Calculated properties

adsorbed CH3C(CH)CH3 on Cu(111) | rev-vdW-DF2 (remark: this method missed its lab check) | ΔE_form (ref. CH4(g) and H2(g)): 3.66 eV